aqueous [Zr(NH2O)(OH)3(H2O)2], distorted pentagonal bipyramidal, singlet, ligand bound by 1 O on N and 1 amine N; ligand, in any protonation state: hydroxylamine by B3LYP-D4/C-PCM with no outer waters -> d(O–H) of the most positively charged hydrogen 0.971 Å, E_ZPE 305.5 kJ mol⁻¹, coordination number of Zr 7
gaseous Zr(OtBu)⁺, triplet, cation of: (tert-butoxo)zirconium by ωB97X-D3(BJ) -> Hirshfeld partial charge on zirconium 0.93 e, Hirshfeld charge q(OtBu) 0.07 e, Hirshfeld spin on Zr 1.98, Hirshfeld α − β electron population of the tBuO ligand 0.02
gas-phase dissociation AlMe(nBu) → AlMe + nBu by r2SCAN-D4//ωB97X-D3(BJ) (remark: not checked against measurements) -> bond dissociation energy at 0 K 1.79 eV
bilayer α-In2Se3 with AcBbA BcCaB stacking (tetrahedral sides facing each other), +2% in-plane biaxial strain, sites labeled bottom to top, uppercase for anions and lowercase for cations by rev-vdW-DF2 with spin-orbit coupling (remark: not checked against measurements; a layer's own planes slip at some shifts, so it may keep its form only by symmetry) -> E_VBM − E_vac(top) at 0.36 of the way from Γ to M -6.548 eV, projected weight of the highest-energy valence band state on layer 1 from the bottom 49 %, projected weight of the highest-energy valence band state on layer 2 from the bottom 51 %, Γ-point CB edge position vs. top vacuum level -6.132 eV, projected weight of the lowest-energy conduction band state on layer 1 from the bottom 47 %, projected weight of the lowest-energy conduction band state on layer 2 from the bottom 53 %
gas-phase dissociative ionization e⁻ + MeNH2 → CH3 + NH2⁺ + 2 e⁻, parent molecule: methylamine by ωB97M-V//ωB97X-D3(BJ) -> 0 K thermochemical threshold energy 14.69 eV
W (110), bare, reaction Mo(NtBu)2(NMe2)2 → Mo(NtBu)(NMe2)2* + NtBu* (Mo(NtBu)2(NMe2)2 = bis(tert-butylimido)bis(dimethylamido)molybdenum) at a full inhibitor layer of pyridine (bound by pyridine → C5H4N* + ½ H2; 4.7 per nm²), A = 1.48 nm², P = 10 Pa by transition-state theory on rev-vdW-DF2//r2SCAN+rVV10 (remark: not checked against measurements; a surface atom is drawn up, over an unknown barrier; from a constrained structure, not a true saddle; the final products' energy is unknown; with estimated vibrations) -> log10 of the net turnover frequency in s⁻¹ at 150 °C, neglecting competing reactions -72.6, log10 of the net turnover frequency in s⁻¹ at 250 °C, neglecting competing reactions -60.0, log10 of the net turnover frequency in s⁻¹ at 350 °C, neglecting competing reactions -51.4
the gas-phase dissociative electron attachment e⁻ + BHMe → BH⁻ + CH3 by ωB97M-V//ωB97X-D3(BJ) (remark: not checked against measurements) -> 0 K thermochemical threshold energy 3.43 eV
ethanethiol on the clean Pd(111) surface, adsorbed as the whole molecule, 0.95 per square nanometre by r2SCAN+rVV10 -> shortest S_ads–Pd_surf bond distance 2.27 Å, largest-magnitude change in S-C bond length on adsorption (signed) 0.017 Å, largest-magnitude change in S-H bond length on adsorption (signed) 0.013 Å
amorphous In-Zn mixed oxide with a molar In-to-Zn ratio of 1:2, O atom (bonded to 3 In and 1 Zn; 3.14 Å from the defect) at an O vacancy holding two H (charge +2; as one H on metal and a hydroxyl; the missing O was bonded to 2 In and 2 Zn; nearest metals Zn at 1.9 Å, In at 2.0 Å, In at 2.3 Å, Zn at 3.0 Å and Zn at 3.5 Å) by r²SCAN (remark: not checked against measurements; a learned potential made the glass; without the cell's charged background, about 0.2 eV higher per unit of positive charge; with the core hole its sign may differ) -> O 1s binding energy shift in the initial-state approximation, relative to the O mean in the pristine film 0.14 eV, O 1s binding energy shift without final-state effects, relative to the same atom in the absence of the defect 0.20 eV
H-loss channel forming RuF2⁻ in DEA to gaseous RuHF2 by PBE0-D3(BJ)//ωB97X-D3(BJ) (remark: not checked against measurements) -> 0 K thermochemical threshold energy 0.45 eV
the gas-phase ion-pair formation e⁻ + AlMe(CF3) → Al(CF3)⁺ + CH3⁻ + e⁻ by ωB97M-V//ωB97X-D3(BJ) (remark: not checked against measurements) -> 0 K thermochemical threshold energy 10.28 eV
diamond cubic silicon (Fd-3m), Se(Si)–Se(Si) center, spin magnetic moments of 0 and 1 μB in charge states +2 and +1, respectively by HISS (remark: such values missed their lab check) -> full width at half maximum of the emission band at 0 K for electron capture at charge +2 0.05 eV, photoluminescence linewidth at 0 K for recombination of a valence-band hole with the defect in charge state +1 0.06 eV